DFT results

formula; space group; case; functional; remark; result
tetragonal Ca₅Ge₃ (calcium germanide); I4/mcm, no. 140; substitutional aluminum impurity at the germanium site (Al_Ge) (9-fold site), substituted fraction x = 1/12; HSE06; -; density of electronic states g(E) within roughly 0.4 eV on either side of the Fermi level 0.314 states/eV per atom
rhombohedral C₇Mo₂Si₅; R3m, no. 160; substitutional phosphorus impurity at the silicon site (P_Si) (site 4 of 5), 20% P-doped; PBEsol; -; density of electronic states g(E) within roughly 0.4 eV on either side of the Fermi level 0.279 states/eV per atom
orthorhombic HfTi₂B₄ (hafnium titanium boride); Immm, no. 71; substitutional vanadium impurity at the titanium site, substituted fraction x = 1/10; PBEsol; -; density of electronic states g(E) within roughly 0.4 eV on either side of the Fermi level 0.333 states/eV per atom
tetragonal Ti₂Co₄GaAl intermetallic; P4/mmm, no. 123; substitutional tin impurity at the aluminum site (Sn_Al), substituted fraction x = 1/4; r2SCAN; -; "density of electronic states g(E) within roughly 0.4 eV on either side of the Fermi level 0.358 states/eV per atom; near-EF spin polarization 68.34 %; total magnetization of the cell 9.012 μB; maximum local spin moment 0.987 μB"
hexagonal Zr₂GaN (zirconium gallium nitride); P6₃/mmc, no. 194; -; PBEsol; -; density of electronic states g(E) within roughly 0.4 eV on either side of the Fermi level 0.354 states/eV per atom
cubic V₆RhGa intermetallic; Pm3̄, no. 200; -; optB88-vdW; -; density of electronic states g(E) within roughly 0.4 eV on either side of the Fermi level 1.154 states/eV per atom
WMo4N5; P-6m2; O substituting for N (site 3 of 3), 1 in 20; HSE06; -; density of electronic states g(E) within roughly 0.4 eV on either side of the Fermi level 0.393 states/eV per atom
rhombohedral TiNb₂Mo₄Al intermetallic; R3̄m, no. 166; neutral aluminum on the molybdenum site (Al_Mo) (14-fold site), supercell size: 32 atoms; LDA; -; density of electronic states g(E) within roughly 0.4 eV on either side of the Fermi level 0.988 states/eV per atom
hexagonal Mg₁₅Co intermetallic; P6̄m2, no. 187; substitutional zinc impurity at the magnesium site (Zn_Mg) (site 5 of 5), substituted fraction x = 1/45; LDA; doubtful; "density of electronic states g(E) within roughly 0.4 eV on either side of the Fermi level 0.552 states/eV per atom; total magnetization of the cell 2.244 μB"
Ir4Rh6Ni3Pt; P1; -; HSE06; -; "density of electronic states g(E) within roughly 0.4 eV on either side of the Fermi level 0.899 states/eV per atom; Ir₂Rh₃Pt₂–Ir₂Rh₃Ni₂ mixing energy (C2/m endmembers as reference) -0.717 meV per atom"
rocksalt zirconium nitride; Fm3̄m, no. 225; -; HSE06; -; density of electronic states g(E) within roughly 0.4 eV on either side of the Fermi level 0.284 states/eV per atom
cubic Pd₁₃Te₃ (palladium telluride); Fd3̄m, no. 227; substitutional lead impurity at the palladium site (Pb_Pd) (next to 10 Pd and 4 Te), substituted fraction x = 1/26; r²SCAN+SOC; -; density of electronic states g(E) within roughly 0.4 eV on either side of the Fermi level 0.579 states/eV per atom
orthorhombic YScPd intermetallic; Pnma, no. 62; substitutional gold impurity at the palladium site (Au_Pd), substituted fraction x = 1/8; OFR2; -; density of electronic states g(E) within roughly 0.4 eV on either side of the Fermi level 1.056 states/eV per atom
trigonal Ge₇Si₂Sn₃; P3m1, no. 156; -; r²SCAN+SOC; doubtful; density of electronic states g(E) within roughly 0.4 eV on either side of the Fermi level 0.158 states/eV per atom
tantalum disulfide; -; substitutional nitrogen impurity at the sulfur site (N_S) in a sheet, 7.14% N-doped; MS-B86bl; doubtful: the average over energy may be far from the value at the Fermi level itself, and can even change the other way; density of electronic states g(E) within roughly 0.4 eV on either side of the Fermi level 0.271 states/eV per atom
monoclinic Au₂Pd₃Sn₂ intermetallic; C2/m, no. 12; substitutional cadmium impurity at the gold site (Cd_Au), substituted fraction x = 1/8; LDA; -; density of electronic states g(E) within roughly 0.4 eV on either side of the Fermi level 0.380 states/eV per atom